DFT results

| formula | space group | system | functional | remark | result |
|---|---|---|---|---|---|
| formation of AlF2* and CH3CH(CH2)CH3* from Al(CH3CH(CH2)CH3)F2* on the RuAl(100) surface terminated by aluminum | - | - | rev-vdW-DF2 | this method missed its lab check | forward activation barrier from the adsorbed reactant 1.18 eV; energy of the activated complex relative to the reactant in the gas phase -1.41 eV |
| organosilicate glass (SiCOH) with two methyl groups to three Si (modelled as Si27C18O45H54) | - | reaction Si-CH3 + H2S → Si-SH + CH4 of one molecule with one Si-CH3 bond, at one 1.84 Å bond picked as typical, with the attacked Si bonded to 3 O and 1 C, and the leaving C to 3 H and 1 Si at angles of 111°, 111° and 111° to the bond, before the molecule comes | r2SCAN+rVV10 | the glass is a bond-switching model | Bader charge on the attacked Si atom 3.16 e; AIM charge on the departing carbon atom -0.76 e |
| zincblende GaP | - | ruthenium in an interstitial position (Ru(i)) | DD-RSH-CAM | a lower state may be missing; a charge may not be stable; this method missed its lab check | lowest stable charge state q -2 e |
| the reaction Rh(cod)(Cp)* + O* → Rh(cyclo[CH2CH2CHCHCH2CHCHCH])(Cp)* + OH* on Rh(211) | - | cod: 1,5-cyclooctadiene | harmonic transition-state theory on optB88-vdW//rev-vdW-DF2 | the same calculation in rev-vdW-DF2 missed its lab check on barriers | log10(kf/s⁻¹) at 200 °C, per site at unit coverages 0.3; log10(kf/s⁻¹) at 300 °C, per site at unit coverages 2.6; log10(kf/s⁻¹) at 400 °C, per site at unit coverages 4.1; common logarithm of the rate constant of the back reaction in s⁻¹ per site, at 300 °C and unit coverages -9.1 |
| SiCl3F* → SiCl2F* + Cl* on the Si-terminated tetragonal MoSi2(112) surface | - | - | harmonic transition-state theory on rev-vdW-DF2 | this method missed its lab check on barriers | lg(k_fwd/s⁻¹) at 200 °C 6.0; lg(k_fwd/s⁻¹) at 300 °C 7.1; lg(k_fwd/s⁻¹) at 400 °C 7.8; common logarithm of the rate constant of the back reaction in s⁻¹ per site, at 300 °C and unit coverages -4.6; log10 of the reactive sticking coefficient at 300 °C -6.0 |
| CH3N(CH3)CH2C(CH3)O adsorbed on the Cu(111) surface | - | - | rev-vdW-DF2 | - | ΔE_ZPE,ads 0.02 eV; total net Bader charge summed over the adsorbate atoms -0.03 e; work-function difference between the surface with and without the adsorbate, one adsorbate per 0.9 nm² -1.63 eV; largest harmonic frequency of the adsorbed species 3054 cm-1 |
| alpha-quartz SiO2 | P3221, trigonal | defect pair of a carbon atom occupying a silicon lattice site and a tin atom occupying a silicon lattice site (C(Si)–Sn(Si)), charge 0, C1 symmetry, local vibrational mode: the 4th highest of 5, in a phonon gap | DFT-r2SCAN | its lab check passed, but had no case like this; the structure may be metastable in r2SCAN | harmonic frequency 923 cm-1; harmonic frequency with ¹³C substituted for ¹²C at the defect C atom 915 cm-1 |
| amorphous In-Ga-Zn oxide (In:Ga:Zn = 3:1:1) | - | In atom (bonded to 6 O; 3.16 Å from the defect) at an O vacancy holding two H (charge 0; as two H on metals; the missing O was bonded to 3 In; nearest metals In at 2.0 Å, In at 2.2 Å, In at 2.5 Å, Zn at 2.6 Å and In at 3.6 Å) | LAK on r2SCAN geometries | such values missed their lab check, which had only other elements; a learned potential made the glass | ¹¹⁵In quadrupolar coupling constant C_Q 68 MHz |
| sapphire (Al2O3) | - | vacancy on the oxygen sublattice (V(O)), q = -1, S = 1/2, approximately C1 symmetry | PBEsol on HSE06 geometries | this charge is never the stable one | spin population summed over all Al atoms 0.68 electrons; spin population summed over all O atoms 0.32 electrons |
| Ca/Nb co-substituted wurtzite GaN with cation-site fractions of 33.3% Ca and 16.7% Nb | - | stress-free, Ga24Ca16Nb8N48 SQS supercell, one configuration, monodomain | DFT-r2SCAN | not checked against measurements; functionals disagree widely | e33 piezoelectric coefficient 0.51 C m⁻² |
| dissociation of adsorbed CH3OH into adsorbed CH2OH and H on Ru(10-11) | - | - | optB88-vdW//rev-vdW-DF2 | the same calculation in rev-vdW-DF2 missed its lab check | forward activation barrier from the adsorbed reactant 0.62 eV; energy of the activated complex relative to the reactant in the gas phase -0.23 eV |
| alpha-NbO2 | I41/a | interstitial As | DD-RSH-CAM | this charge state isn't settled | closest arsenic–oxygen distance, charge state +1 1.86 Å; closest arsenic–oxygen distance, charge state -1 1.95 Å |
| antiparallel bilayer HfSe2 with AbC AcB stacking | - | P = 2 GPa along the layer normal, ABC notation starting at the bottom, uppercase for anion sites | rev-vdW-DF2 | not checked against measurements | valence-band maximum (VBM) vs. vacuum above the slab -5.578 eV; conduction-band minimum (CBM) measured from the upper-surface vacuum level -5.165 eV |
| CH3NCH2* dissociation to CH3N* + CH2* on Al3Ta(110)-Al | - | - | RPBE//rev-vdW-DF2 | - | forward activation barrier from the adsorbed reactant 0.97 eV; energy of the activated complex relative to the reactant in the gas phase 0.31 eV |
| amorphous InGaZnO4 of low density (5.53 g/cm³) | - | In atom (bonded to 5 O; 3.67 Å from the defect) at an O vacancy (charge 0; the missing O was bonded to 2 In and 1 Ga; nearest metals Ga at 1.2 Å, In at 1.8 Å, In at 2.6 Å, Ga at 3.3 Å and Zn at 3.6 Å) | DFT-r2SCAN | not checked against measurements; a learned potential made the glass; with the core hole its sign may differ | initial-state indium 1s core-electron binding energy minus its mean value in the film without defects -0.01 eV; initial-state In 1s core-level binding energy shift relative to the same atom in the defect-free structure 0.03 eV |
| Si(100)-(2×1), with one H on each dimer atom | - | O atom (in CH3O2; bonded to H and C) of reacted HCOOH (turned into CH3O2 (with H from the slab, on Si)), coverage 0.85 per nm² | HSE06 ΔSCF on r2SCAN+rVV10 geometries | other products may be lower | O 1s XPS binding energy referred to the vacuum level of the surface before adsorption and calibrated to a single measured peak 537.59 eV |
| gaseous GeMe(NH2)3 | - | name: triamino(methyl)germane | binary-encounter-Bethe (BEB) theory on Hartree-Fock orbitals with an ωB97M-V threshold | not checked against measurements | electron-impact ionisation rate coefficient for Maxwellian electrons at kT = 2 eV 3.3e-16 m³/s; electron-impact ionisation rate coefficient for Maxwellian electrons at kT = 3 eV 2.6e-15 m³/s; electron-impact ionisation rate coefficient for Maxwellian electrons at kT = 5 eV 1.7e-14 m³/s; electron-impact ionisation rate coefficient for Maxwellian electrons at kT = 10 eV 9.1e-14 m³/s |
| polar orthorhombic (Pca21) HfO2 with Y on 6.25% of the cation sites, Ti on 3.12% of the cation sites and compensating vacancies on 1.56% of the O sites | - | stress-free, one quasi-random Hf29Y2TiO63 cell, single domain, axis 1 the long one and 3 along the polarization as counted from fluorite | DFT-r2SCAN | not checked against measurements | elastic stiffness C44 86 GPa; elastic stiffness C55 78 GPa; elastic stiffness C66 120 GPa |
| the reaction SiHN(C(CH3)(NCH3))(CH3)* → Me-amd* + SiH* on Ir(111) | - | Me-amd: N,N'-dimethylacetamidinate | rev-vdW-DF2 | this method missed its lab check | forward activation barrier from the adsorbed reactant 0.23 eV |
| clean Si-Co-Si trilayer-terminated CoSi2(111) | - | F atom (bonded to Si of the surface) of adsorbed atomic F, adsorption density 0.91 nm⁻² | RPBE ΔSCF on r2SCAN+rVV10 geometries | not checked against measurements | F 1s XPS chemical shift referenced to F bonded to H in the free HF molecule after addition of the adsorbate-free surface's work function -4.67 eV |
| gas-phase ion-pair formation e⁻ + BBr3(OMe2) → BBr3⁻ + Me2O⁺ + e⁻ | - | - | B2GP-PLYP-D3(BJ)//ωB97X-D3(BJ) | not checked against measurements | thermochemical threshold at 0 K 9.55 eV |
| gas-phase ion-pair formation e⁻ + SiPhF3 → SiF3⁻ + Ph⁺ + e⁻ | - | - | B2GP-PLYP-D3(BJ)//ωB97X-D3(BJ) | not checked against measurements | thermochemical threshold at 0 K 10.56 eV |
| Cl diffusion along the bcc Mo Σ3[1-10](112) STGB | - | - | RPBE | the same calculation in r2SCAN missed its lab check | activation energy for migration of the Cl interstitial or interstitialcy along [1-10] 1.06 eV; activation energy for migration of the Cl interstitial or interstitialcy along [11-1] 1.07 eV |
| non-crystalline In–Ga–Zn oxide with [In]:[Ga]:[Zn] = 1:1:2 | - | Ga atom (bonded to 4 O; 2.60 Å from the defect) at interstitial H (charge -1; as a hydroxyl; nearest metals Zn at 2.6 Å, Zn at 2.6 Å, Ga at 2.6 Å, Ga at 2.6 Å and In at 2.9 Å) | DFT-r2SCAN | not checked against measurements; a learned potential made the glass; metals trap two of the electrons, and in HSE06 such forms are almost never as stable as charge +1; includes a lasting rearrangement of the glass; without the cell's charged background, about 0.2 eV higher per unit of positive charge; with the core hole its sign may differ | initial-state gallium 1s core-electron binding energy minus its mean value in the film without defects 0.04 eV; initial-state Ga 1s core-level binding energy shift relative to the same atom in the defect-free structure -0.34 eV |
| reaction Ti(CH3NCH2)(N(CH3)2)3* → Ti(N(CH3)2)3* + CH3NCH2* on Si-terminated C54-TiSi2(111) | - | - | harmonic transition-state theory on rev-vdW-DF2 | this method missed its lab check on barriers; the surface itself rearranges | lg(k_fwd/s⁻¹) at 200 °C 2.1; lg(k_fwd/s⁻¹) at 300 °C 3.9; lg(k_fwd/s⁻¹) at 400 °C 5.3; common logarithm of the rate constant of the back reaction in s⁻¹ per site, at 300 °C and unit coverages -1.1 |
| substrate-free TiO2 film (tetragonal rutile, P42/mnm) with (101) orientation and 6 layers of cations | - | 2×1 slab, coverage of 2 NH3 per 50 Å² on each face | r2SCAN on r2SCAN+rVV10 geometries | not checked against measurements | γ_surf (mean of both faces, relative to the crystal and free NH3 at 0 K) 0.42 J m⁻²; E_ads per NH3 on the clean slab (negative if exothermic) -1.281 eV |
| the gas-phase dissociative ionization e⁻ + TeCl → Te⁺ + Cl + 2 e⁻ | - | - | CCSD(T)//ωB97X-D3(BJ) | not checked against measurements | thermochemical threshold at 0 K 11.42 eV |
| MgZn2-type ZrOs2 | - | crystal structure from r2SCAN | DFT-r2SCAN | - | Fermi velocity averaged over the Fermi surface 2.95 ×10⁵ m/s |
| gaseous PtCl(CO) | - | name: carbonylchloroplatinum | ωB97M-V without VV10//ωB97X-D3(BJ) | - | permanent electric dipole moment 3.31 D |
| CF2CCHC(CF2)OH adspecies on the Al termination of CuAl2(001) (theta phase) | - | - | detailed balance with unit sticking on optB88-vdW//rev-vdW-DF2 | the same calculation in rev-vdW-DF2 missed its lab check on binding energies; some starts fell apart, so it may be short-lived | base-10 logarithm of the desorption rate constant in s⁻¹ at 200 °C -16.7; base-10 logarithm of the desorption rate constant in s⁻¹ at 300 °C -10.2; base-10 logarithm of the desorption rate constant in s⁻¹ at 400 °C -5.7 |
| antipolar orthorhombic Pbca HfO2 with a strontium cation fraction of 3.12% and a compensating oxygen-vacancy concentration of 1.56% of O sites | - | on a (001) polar-phase template at +3% epitaxial strain, in its own energetically favored orientation, one Hf31SrO63 quasirandom configuration | r2SCAN+rVV10 | - | effective coordination number (ECN) of Sr 6.3; average bond length of Sr 2.493 Å; effective coordination number (ECN) of Hf 6.6; average bond length of Hf 2.146 Å; effective coordination number (ECN) of O 3.3; average bond length of O 2.146 Å |
| bixbyite In2O3 | - | molybdenum atom occupying an indium lattice site (Mo(In)), charge +3, on the In site with 6 O at 2.13 to 2.23 Å, atom: In with 6 O at 2.13 to 2.42 Å, 3.5 Å from the defect | DFT-r2SCAN | - | ground-state q_Bader(In) 1.93 e; Δq_Bader(In) relative to the pristine bulk -0.01 e |